We ran PBEsol on tetragonal MgZn₂Se₃(100) surface in I4̄m2 (6.1 Å film) and found that its calculated band gap is 2.03 eV.

We ran r2SCAN on Cd_Al in tetragonal Ti₂Al in I4/mmm (1 in 9) and found that its ΔE_sub is 0.92 eV.

When orthorhombic copper metagermanate in Pmma is calculated with PBEsol (remark: not the ground state), the highest spin moment of any atom is 0.682 μB.

When Sn_Sb (site 2 of 2) in monoclinic RbKSb₂S₄ in C2 (1 in 8) is calculated with r2SCAN, the ΔE_sub is 0.26 eV.

When orthorhombic CsGaH₄(100) surface in Pnma (4.9 Å film) is calculated with HISS+SOC (remark: doubtful: it includes the strain energy of another functional's geometry), the E_surf is 0.10 J m-2.

We ran PBEsol on triclinic AuSbS₂(100) surface in P1̄ (10.7 Å film) and found that its EA is 4.45 eV.

When monoclinic Y₃Sc₃AsS₅ in Cm is calculated with r2SCAN, the E_f is -2.13 eV per atom.

We ran HSE06 on tetragonal LaIrSn₃ in I4mm (remark: doubtful: it includes the strain energy of another functional's geometry) and found that its E_f is -0.68 eV per atom.